{"formula": "Ti5TaCo6", "sg": "Cmmm, orthorhombic", "case": "(010) face, 18.8 Å thin film", "xc": "r²SCAN+rVV10", "remark": "doubtful: it includes the strain energy of another functional's geometry", "surface energy [J/m2]": 2.58}
{"formula": "Au5Ag4Ge", "sg": "P4/mmm, tetragonal", "case": "(101) face, 8.6 Å thin film", "xc": "DFT (r2SCAN)", "surface energy [J/m2]": 0.97}
{"formula": "ordered Hf2Ge0.5Si0.5", "sg": "I422, tetragonal", "case": "(100) face, 13.1 Å thin film", "xc": "DFT-PBEsol", "surface energy [J/m2]": 2.72}
{"formula": "Fe8Al2Si", "sg": "C2/m, monoclinic", "case": "(100) face, 10.0 Å thin film", "xc": "DFT (r2SCAN)", "remark": "doubtful: it includes the strain energy of another functional's geometry", "surface energy [J/m2]": 1.96}
{"formula": "Zr4PdAg", "sg": "P4/mmm, tetragonal", "case": "(110) face, 9.3 Å thin film", "xc": "DFT (r2SCAN)", "surface energy [J/m2]": 1.82}
{"formula": "Ba4SbBr5", "sg": "C2/m, monoclinic", "case": "(010) face, 9.8 Å thin film", "xc": "DFT-PBEsol", "surface energy [J/m2]": 0.35}
{"formula": "FrLuSe2", "sg": "R-3m", "case": "(11-20) surface, 6.2 Å film", "xc": "mBEEF", "remark": "doubtful: it includes the strain energy of another functional's geometry", "surface energy [J/m2]": 0.47}
{"formula": "BaGa3Al", "sg": "I4mm, tetragonal", "case": "(100) face, 9.1 Å thin film", "xc": "DFT-PBEsol", "surface energy [J/m2]": 0.83}
{"formula": "Ni7In3", "sg": "C2/m, monoclinic", "case": "(100) face, 6.5 Å thin film", "xc": "r²SCAN+rVV10", "surface energy [J/m2]": 1.76}
{"formula": "MoRuNi", "sg": "P2_1/m, monoclinic", "case": "(010) face, 10.6 Å thin film", "xc": "hybrid DFT (HSE06)", "remark": "doubtful: it includes the strain energy of another functional's geometry", "surface energy [J/m2]": 2.72}
{"formula": "ZnO (zinc(II) oxide)", "sg": "R3m, rhombohedral", "case": "(11-20) face, 4.8 Å thin film", "xc": "PET-MAD-S 1.6 (machine-learned potential)", "surface energy [J/m2]": 1.21}
{"formula": "Ti3VFe4", "sg": "P4/mmm, tetragonal", "case": "(110) face, 4.1 Å thin film", "xc": "DFT (r2SCAN)", "remark": "doubtful: it includes the strain energy of another functional's geometry", "surface energy [J/m2]": 2.44}